{"compound": "hcp Rh", "space_group": "P63/mmc", "system": "neutral Rh(i), vs. pure elements, 36 atoms/cell", "method": "PET-MAD-S 1.6 (machine-learned potential)", "formation energy [eV]": 6.7}
{"compound": "Pb4SeTe3", "space_group": "Pm", "system": "neutral Se-on-Te antisite (site 1 of 3), 32-atom cell, from the pure elements", "method": "GGA-PBEsol", "formation energy [eV]": -0.2}
{"compound": "hexagonal La5Sb3Br", "space_group": "P63/mcm", "system": "neutral V(Br), vs. pure elements, 36 atoms/cell", "method": "r2SCAN+SOC", "remark": "doubtful: it includes the strain energy of another functional's geometry", "formation energy [eV]": 3.5}
{"compound": "rhombohedral Mg-Ti-Pd-Zn compound MgTi2Pd4Zn", "space_group": "R-3m", "system": "neutral V(Ti), vs. pure elements, 32 atoms/cell", "method": "GGA-PBEsol", "formation energy [eV]": 2.0}
{"compound": "trigonal TiSn3S6Se2", "space_group": "P-3m1", "system": "neutral V(Sn) (next to 3 S and 3 Se), vs. pure elements, 36 atoms/cell", "method": "r²SCAN", "remark": "doubtful: it includes the strain energy of another functional's geometry", "formation energy [eV]": 2.0}
{"compound": "hexagonal BaPdP (barium palladium phosphide)", "space_group": "P-6m2", "system": "neutral V(Pd), vs. pure elements, 24 atoms/cell", "method": "SevenNet-l3i5 (machine-learned potential)", "formation energy [eV]": 1.2}
{"compound": "orthorhombic CdZn2STe2", "space_group": "C222", "system": "neutral Cu(i), vs. pure elements, 24 atoms/cell", "method": "HSE", "remark": "doubtful: it includes the strain energy of another functional's geometry", "formation energy [eV]": 1.2}
{"compound": "hexagonal Ba-Ag-Sn compound BaAg2Sn3", "space_group": "P6/mmm", "system": "neutral V(Ba), vs. pure elements, 36 atoms/cell", "method": "vdW-DF3-opt1", "remark": "doubtful: it includes the strain energy of another functional's geometry", "formation energy [eV]": 3.0}
{"compound": "Ga5As4Sb", "space_group": "I-4", "system": "neutral As interstitial, 40-atom cell, from the pure elements", "method": "r²SCAN", "formation energy [eV]": 3.4}
{"compound": "monoclinic ordered In0.75Al0.25Sb", "space_group": "Pm", "system": "neutral In(Al), vs. pure elements, 32 atoms/cell", "method": "r²SCAN", "formation energy [eV]": 0.0}
{"compound": "hexagonal TiVInC (titanium vanadium indium carbide)", "space_group": "P63mc", "system": "neutral Vac(In), vs. pure elements, 32 atoms/cell", "method": "r²SCAN", "remark": "doubtful: the cells may be in different spin or electronic states, so their differences needn't come from the stated change", "formation energy [eV]": 2.0}
{"compound": "rhombohedral Cd4SSe2Te", "space_group": "R3m", "system": "neutral V(Cd) (next to 3 S and 1 Se), vs. pure elements, 32 atoms/cell", "method": "SevenNet-0 (machine-learned potential)", "formation energy [eV]": 2.6}
{"compound": "tetragonal La-Ag-Au-Sn compound La2AgAu3Sn4", "space_group": "P-4m2", "system": "neutral V(La), vs. pure elements, 30 atoms/cell", "method": "GGA-PBEsol", "formation energy [eV]": 3.6}
{"compound": "orthorhombic ordered In0.2Al0.8N", "space_group": "Imm2", "system": "neutral V(N) (next to 2 Al and 2 In), vs. pure elements, 50 atoms/cell", "method": "PET-OMat-S+D3(BJ) (machine-learned potential)", "formation energy [eV]": 2.2}
{"compound": "Sc6Ir5Pt", "space_group": "Cmmm", "system": "neutral Sc-on-Ir antisite (site 1 of 3), 36-atom cell, from the pure elements", "method": "GGA-PBEsol", "formation energy [eV]": 2.5}
{"compound": "CaPt3B", "space_group": "P-31m", "system": "neutral Ca interstitial, 30-atom cell, from the pure elements", "method": "HSE", "remark": "doubtful: it includes the strain energy of another functional's geometry", "formation energy [eV]": 4.3}
{"compound": "tetragonal LaCu2GeSi", "space_group": "I4mm", "system": "neutral V(Si), vs. pure elements, 25 atoms/cell", "method": "r²SCAN", "formation energy [eV]": 2.3}
{"compound": "rhombohedral CdAl2SnO6 (cadmium aluminum tin oxide)", "space_group": "R3", "system": "neutral V(Sn), vs. pure elements, 40 atoms/cell", "method": "PET-OMat-S (machine-learned potential)", "formation energy [eV]": 9.3}
{"compound": "rhombohedral La-Y-Bi compound LaYBi2", "space_group": "R-3m", "system": "neutral Li(i), vs. pure elements, 28 atoms/cell", "method": "r2SCAN+SOC", "remark": "doubtful: it includes the strain energy of another functional's geometry", "formation energy [eV]": 0.2}
{"compound": "triclinic In6AlAs5Sb2", "space_group": "P1", "system": "neutral In(Sb) (next to 1 Al and 3 In), vs. pure elements, 28 atoms/cell", "method": "SG4", "remark": "doubtful: it includes the strain energy of another functional's geometry", "formation energy [eV]": 1.6}
{"compound": "tetragonal Zr-Rh-Ga compound Zr4RhGa", "space_group": "I422", "system": "neutral O(i), vs. pure elements, 24 atoms/cell", "method": "SevenNet-0 (machine-learned potential)", "formation energy [eV]": -2.8}
{"compound": "rhombohedral Y2SnN (yttrium tin nitride)", "space_group": "R-3m", "system": "neutral V(Sn), vs. pure elements, 28 atoms/cell", "method": "GGA-PBEsol", "formation energy [eV]": 2.3}
{"compound": "cubic La-Y-Al compound LaYAl2", "space_group": "Fm-3m", "system": "neutral V(Y), vs. pure elements, 32 atoms/cell", "method": "r2SCAN+SOC", "remark": "doubtful", "formation energy [eV]": 2.4}
{"compound": "BeZnSn2As4", "space_group": "I-42m", "system": "neutral Zn-on-Sn antisite, 32-atom cell, from the pure elements", "method": "HSE", "remark": "doubtful: it includes the strain energy of another functional's geometry", "formation energy [eV]": 1.5}